DFT results

| crystal | space group | method | result |
|---|---|---|---|
| LaMg<sub>2</sub>AuGa | I4mm | r²SCAN | free-carrier plasma frequency 4.40 eV; √⟨v_F²⟩ 5.23 ×10⁵ m/s; bulk resistivity × electron mean free path 14.8 ×10⁻¹⁶ Ω m²; plasma frequency along the direction where it is lowest 4.28 eV; ω<sub>p</sub>,max 4.62 eV; product of resistivity and electron mean free path along the most favourable axis 14.3 ×10⁻¹⁶ Ω m² |
| Ru<sub>2</sub>Ga | I4/mmm | r²SCAN | free-carrier plasma frequency 4.80 eV; √⟨v_F²⟩ 4.35 ×10⁵ m/s; bulk resistivity × electron mean free path 10.1 ×10⁻¹⁶ Ω m²; plasma frequency along the direction where it is lowest 4.19 eV; ω<sub>p</sub>,max 5.07 eV; product of resistivity and electron mean free path along the most favourable axis 8.99 ×10⁻¹⁶ Ω m² |
| β-tungsten oxide (W<sub>10</sub>O<sub>29</sub>) | - | r²SCAN+U | free-carrier plasma frequency 2.04 eV; √⟨v_F²⟩ 4.98 ×10⁵ m/s; bulk resistivity × electron mean free path 62.9 ×10⁻¹⁶ Ω m²; plasma frequency along the direction where it is lowest 0.22 eV; ω<sub>p</sub>,max 2.80 eV; product of resistivity and electron mean free path along the most favourable axis 33.9 ×10⁻¹⁶ Ω m² |
| BaCu<sub>2</sub>Si<sub>2</sub> | I4/mmm | r²SCAN | free-carrier plasma frequency 5.39 eV; √⟨v_F²⟩ 7.30 ×10⁵ m/s; bulk resistivity × electron mean free path 12.8 ×10⁻¹⁶ Ω m²; plasma frequency along the direction where it is lowest 5.03 eV; ω<sub>p</sub>,max 6.04 eV; product of resistivity and electron mean free path along the most favourable axis 11.0 ×10⁻¹⁶ Ω m² |
| YPd<sub>6</sub>O<sub>8</sub> | Fm-3m | r²SCAN | free-carrier plasma frequency 1.33 eV; √⟨v_F²⟩ 1.24 ×10⁵ m/s; bulk resistivity × electron mean free path 37.3 ×10⁻¹⁶ Ω m²; spin polarisation of the current -65 % |
| Fe3W(PO4)6 | R3 | r²SCAN+U | free-carrier plasma frequency 0.63 eV; √⟨v_F²⟩ 1.11 ×10⁵ m/s; bulk resistivity × electron mean free path 152 ×10⁻¹⁶ Ω m²; plasma frequency along the direction where it is lowest 0.29 eV; ω<sub>p</sub>,max 1.00 eV; product of resistivity and electron mean free path along the most favourable axis 61.6 ×10⁻¹⁶ Ω m² |
| Ca<sub>2</sub>Pd<sub>4</sub>Sn<sub>3</sub> | Cmce | r²SCAN | free-carrier plasma frequency 4.03 eV; √⟨v_F²⟩ 5.68 ×10⁵ m/s; bulk resistivity × electron mean free path 18.3 ×10⁻¹⁶ Ω m²; plasma frequency along the direction where it is lowest 3.74 eV; ω<sub>p</sub>,max 4.32 eV; product of resistivity and electron mean free path along the most favourable axis 16.5 ×10⁻¹⁶ Ω m² |
| Mg<sub>2</sub>AgAu<sub>4</sub>Zn | P4/mmm | r²SCAN | free-carrier plasma frequency 7.87 eV; √⟨v_F²⟩ 12.7 ×10⁵ m/s; bulk resistivity × electron mean free path 10.4 ×10⁻¹⁶ Ω m²; plasma frequency along the direction where it is lowest 7.41 eV; ω<sub>p</sub>,max 8.09 eV; product of resistivity and electron mean free path along the most favourable axis 9.72 ×10⁻¹⁶ Ω m² |
| Y<sub>5</sub>PS<sub>4</sub> | I4/m | r²SCAN | free-carrier plasma frequency 5.62 eV; √⟨v_F²⟩ 7.80 ×10⁵ m/s; bulk resistivity × electron mean free path 13.0 ×10⁻¹⁶ Ω m²; plasma frequency along the direction where it is lowest 5.44 eV; ω<sub>p</sub>,max 5.98 eV; product of resistivity and electron mean free path along the most favourable axis 11.9 ×10⁻¹⁶ Ω m² |
| Mn<sub>6</sub>Co<sub>5</sub>Ni | Immm | r²SCAN | free-carrier plasma frequency 3.65 eV; √⟨v_F²⟩ 2.94 ×10⁵ m/s; bulk resistivity × electron mean free path 12.4 ×10⁻¹⁶ Ω m²; plasma frequency along the direction where it is lowest 3.54 eV; ω<sub>p</sub>,max 3.85 eV; product of resistivity and electron mean free path along the most favourable axis 11.6 ×10⁻¹⁶ Ω m² |
| V<sub>3</sub>Cr<sub>2</sub>Fe | P4/mmm | r²SCAN | free-carrier plasma frequency 4.58 eV; √⟨v_F²⟩ 4.82 ×10⁵ m/s; bulk resistivity × electron mean free path 12.2 ×10⁻¹⁶ Ω m²; plasma frequency along the direction where it is lowest 4.30 eV; ω<sub>p</sub>,max 4.72 eV; product of resistivity and electron mean free path along the most favourable axis 11.1 ×10⁻¹⁶ Ω m² |
| NbFeAl | Amm2 | r²SCAN | free-carrier plasma frequency 2.03 eV; √⟨v_F²⟩ 2.03 ×10⁵ m/s; bulk resistivity × electron mean free path 26.3 ×10⁻¹⁶ Ω m²; plasma frequency along the direction where it is lowest 1.93 eV; ω<sub>p</sub>,max 2.17 eV; product of resistivity and electron mean free path along the most favourable axis 23.6 ×10⁻¹⁶ Ω m² |
| RhSnTe4 | C2/m | r²SCAN+rVV10 | free-carrier plasma frequency 2.58 eV; √⟨v_F²⟩ 3.84 ×10⁵ m/s; bulk resistivity × electron mean free path 31.1 ×10⁻¹⁶ Ω m²; plasma frequency along the direction where it is lowest 1.87 eV; ω<sub>p</sub>,max 3.38 eV; product of resistivity and electron mean free path along the most favourable axis 19.1 ×10⁻¹⁶ Ω m² |
| CaAg<sub>2</sub>Ge | Cmc2<sub>1</sub> | r²SCAN | free-carrier plasma frequency 3.22 eV; √⟨v_F²⟩ 4.88 ×10⁵ m/s; bulk resistivity × electron mean free path 25.1 ×10⁻¹⁶ Ω m²; plasma frequency along the direction where it is lowest 3.08 eV; ω<sub>p</sub>,max 3.35 eV; product of resistivity and electron mean free path along the most favourable axis 23.5 ×10⁻¹⁶ Ω m² |
| YOsGeSi | P2<sub>1</sub>/m | r²SCAN | free-carrier plasma frequency 3.62 eV; √⟨v_F²⟩ 5.43 ×10⁵ m/s; bulk resistivity × electron mean free path 23.0 ×10⁻¹⁶ Ω m²; plasma frequency along the direction where it is lowest 2.51 eV; ω<sub>p</sub>,max 4.17 eV; product of resistivity and electron mean free path along the most favourable axis 18.4 ×10⁻¹⁶ Ω m² |
| YZr<sub>2</sub>Cu | P4mm | r²SCAN | free-carrier plasma frequency 3.12 eV; √⟨v_F²⟩ 2.95 ×10⁵ m/s; bulk resistivity × electron mean free path 16.1 ×10⁻¹⁶ Ω m²; plasma frequency along the direction where it is lowest 1.99 eV; ω<sub>p</sub>,max 3.54 eV; product of resistivity and electron mean free path along the most favourable axis 12.4 ×10⁻¹⁶ Ω m² |
| BaPd<sub>2</sub>SbP | I4/mmm | r²SCAN | free-carrier plasma frequency 3.95 eV; √⟨v_F²⟩ 6.15 ×10⁵ m/s; bulk resistivity × electron mean free path 20.5 ×10⁻¹⁶ Ω m²; plasma frequency along the direction where it is lowest 1.59 eV; ω<sub>p</sub>,max 4.71 eV; product of resistivity and electron mean free path along the most favourable axis 14.7 ×10⁻¹⁶ Ω m² |
| Ba<sub>2</sub>Mg<sub>16</sub>Ga | R3m | r²SCAN | free-carrier plasma frequency 2.83 eV; √⟨v_F²⟩ 4.34 ×10⁵ m/s; bulk resistivity × electron mean free path 29.1 ×10⁻¹⁶ Ω m²; plasma frequency along the direction where it is lowest 2.74 eV; ω<sub>p</sub>,max 3.01 eV; product of resistivity and electron mean free path along the most favourable axis 26.1 ×10⁻¹⁶ Ω m² |
| WPt<sub>12</sub>Cu<sub>3</sub> | P4/mmm | r²SCAN | free-carrier plasma frequency 3.54 eV; √⟨v_F²⟩ 3.01 ×10⁵ m/s; bulk resistivity × electron mean free path 13.0 ×10⁻¹⁶ Ω m²; plasma frequency along the direction where it is lowest 3.00 eV; ω<sub>p</sub>,max 3.78 eV; product of resistivity and electron mean free path along the most favourable axis 11.1 ×10⁻¹⁶ Ω m² |
| MoCrGaC | P-6m2 | r²SCAN | free-carrier plasma frequency 3.05 eV; √⟨v_F²⟩ 3.50 ×10⁵ m/s; bulk resistivity × electron mean free path 20.0 ×10⁻¹⁶ Ω m²; plasma frequency along the direction where it is lowest 1.72 eV; ω<sub>p</sub>,max 3.54 eV; product of resistivity and electron mean free path along the most favourable axis 15.4 ×10⁻¹⁶ Ω m² |
| ZrNb<sub>2</sub>Mo | P4/mmm | r²SCAN | free-carrier plasma frequency 6.02 eV; √⟨v_F²⟩ 4.70 ×10⁵ m/s; bulk resistivity × electron mean free path 7.09 ×10⁻¹⁶ Ω m²; plasma frequency along the direction where it is lowest 5.48 eV; ω<sub>p</sub>,max 6.27 eV; product of resistivity and electron mean free path along the most favourable axis 6.31 ×10⁻¹⁶ Ω m² |
| Zr<sub>2</sub>RhAu | Amm2 | r²SCAN | free-carrier plasma frequency 3.33 eV; √⟨v_F²⟩ 3.48 ×10⁵ m/s; bulk resistivity × electron mean free path 16.9 ×10⁻¹⁶ Ω m²; plasma frequency along the direction where it is lowest 3.28 eV; ω<sub>p</sub>,max 3.36 eV; product of resistivity and electron mean free path along the most favourable axis 15.7 ×10⁻¹⁶ Ω m² |
| Ti<sub>6</sub>FeCo | Amm2 | r²SCAN | free-carrier plasma frequency 1.97 eV; √⟨v_F²⟩ 1.57 ×10⁵ m/s; bulk resistivity × electron mean free path 22.0 ×10⁻¹⁶ Ω m²; plasma frequency along the direction where it is lowest 0.99 eV; ω<sub>p</sub>,max 2.99 eV; product of resistivity and electron mean free path along the most favourable axis 10.6 ×10⁻¹⁶ Ω m² |
| FeCo2Al4 | I4/mmm | r²SCAN | free-carrier plasma frequency 3.07 eV; √⟨v_F²⟩ 4.60 ×10⁵ m/s; bulk resistivity × electron mean free path 25.6 ×10⁻¹⁶ Ω m²; plasma frequency along the direction where it is lowest 2.81 eV; ω<sub>p</sub>,max 3.19 eV; product of resistivity and electron mean free path along the most favourable axis 23.2 ×10⁻¹⁶ Ω m² |